Q: What does DFT-r2SCAN give for WC-type ZrTe (-1.5% [11-20] uniaxial strain)?
A: The lowest optical-branch frequency at the BZ center (negative for an imaginary mode) is 198.3 cm^-1.

Task: estimate the DFT-PBEsol result for RbHS (P2_1/m) (biaxially strained by +0.75% in the (010) plane).
Answer: lowest optical-branch frequency at the BZ center (negative for an imaginary mode) 30.24 cm^-1, one-third of the trace of the high-frequency dielectric tensor 2.901 and n_avg (long-wavelength limit, mean over directions) 1.703

Task: estimate the PET-OMat-S (machine-learned potential) result for CsNa2LaCl6 (R3).
Answer: isotropic shear modulus μ (Hill approximation) 6.26 GPa, Young's modulus (Voigt–Reuss–Hill average) 16.25 GPa, single-crystal elastic constant C11 22.67 GPa, single-crystal elastic constant C12 10.32 GPa, single-crystal elastic constant C13 8.89 GPa and single-crystal elastic constant C33 19.96 GPa

Task: estimate the DFT-r2SCAN result for TaAu (P4/nmm) (constrained to the TaPt lattice) (remark: without LO-TO splitting).
Answer: maximum zone-center phonon frequency (no LO-TO splitting) 160 cm^-1

Task: estimate the SevenNet-l3i5 (machine-learned potential) result for Nb2V3Fe (R-3m) (biaxially strained by -1.5% in the (0001) plane).
Answer: mean atomic volume 14.5 Å³ per atom

Q: What does DFT-PBEsol give for Ta4W (I4/m) (remark: without LO-TO splitting)?
A: The maximum zone-center phonon frequency (no LO-TO splitting) is 167 cm^-1.

Q: What does DFT-r2SCAN give for MgZn2S3 (P3m1) (external pressure of 1 GPa)?
A: The Tr(κL)/3 at 300 K is 18.03 W m⁻¹ K⁻¹, the κL perpendicular to c at 300 K is 19.63 W m⁻¹ K⁻¹, the lattice thermal conductivity in the c direction at 300 K is 14.84 W m⁻¹ K⁻¹ and the isotopically pure lattice thermal conductivity κ_pure at 300 K, averaged over x, y and z is 18.83 W m⁻¹ K⁻¹.

Q: What does DFT-r2SCAN give for AuTaO3 (R-3c) (remark: without LO-TO splitting)?
A: The maximum zone-center phonon frequency (no LO-TO splitting) is 881 cm^-1.

Task: estimate the DFT-HSE06 result for Al6PAs4Sb (P3m1).
Answer: computed E_gap 1.23 eV

Q: What does DFT-PBEsol give for BaAgSn (P4/nmm)?
A: The compression modulus is 37 GPa.

Q: What does PET-OMat-S (machine-learned potential) give for LaIr3Ni2 (P6/mmm)?
A: The mean atomic volume is 16.5 Å³ per atom.

Q: What does DFT-PBEsol give for Cs5F4Br (C2/m) (remark: doubtful)?
A: The directional harmonic mean hole mass ⟨1/mh*⟩⁻¹ is 2.689 m_0.

Q: What does DFT-PBEsol give for TiV5Al2C4 (P3m1)?
A: The D(E) averaged from about 0.4 eV below to about 0.4 eV above EF is 0.447 states/eV per atom, the isotropic shear modulus μ (Hill approximation) is 157.0 GPa, the Young's modulus (Voigt–Reuss–Hill average) is 374.5 GPa, the single-crystal elastic constant C11 is 416.6 GPa, the single-crystal elastic constant C12 is 85.83 GPa and the single-crystal elastic constant C13 is 115.5 GPa.

Q: What does r2SCAN+SOC give for Ti2ZnGe3 (Amm2)?
A: The mean atomic volume is 15.7 Å³ per atom.

Task: estimate the PET-OMat-S (machine-learned potential) result for Cu3WAs2 (P-4m2).
Answer: E_form 0.13 eV per atom

Q: What does rVV10 give for BaPbI (R-3m) (+2% uniaxial strain along [11-20])?
A: The E(ε) − E(0) is 1.037 meV atom⁻¹ and the uniaxial stress σ (positive in tension) is 0.375 GPa.

Task: estimate the DFT-r2SCAN result for TiPtSi (F-43m) (external pressure of 2 GPa).
Answer: computed minimum vertical band gap 2.089 eV

Q: What does PBEsol+DMFT give for LaMn2Al2C (P4/mmm)?
A: The computed E_gap is 0.00 eV.

Q: What does DFT-PBEsol give for Pd2Au (Immm)?
A: The D(E) averaged from about 0.2 eV below to about 0.2 eV above EF is 1.446 states/eV per atom, the average vF is 2.809 10⁵ m/s, the isotropically averaged Drude plasma energy is 6.283 eV and the bulk resistivity × MFP, directional mean is 6.529 10⁻¹⁶ Ω m².

Q: What does HSE12s give for Hf3Se2 (I4/mmm)?
A: The computed E_gap is 0.00 eV.

Task: estimate the PET-OMat-S (machine-learned potential) result for ilmenite-type MnNiO3 (biaxially strained by -1% in the (0001) plane).
Answer: mean atomic volume 9.8 Å³ per atom

Task: estimate the GW (G0W0 from r2SCAN) result for Al2NP (Pmn2_1) (biaxially strained by -1.5% in the (001) plane).
Answer: computed minimum vertical band gap 1.531 eV

Task: estimate the DFT-r2SCAN result for BeCd2Hg2Te5 (P1).
Answer: effective mass of electrons 0.08 m_0

Task: estimate the DFT-HSE06 result for LaInSe2 (P2_1) (remark: without LO-TO splitting).
Answer: maximum zone-center phonon frequency (no LO-TO splitting) 203 cm^-1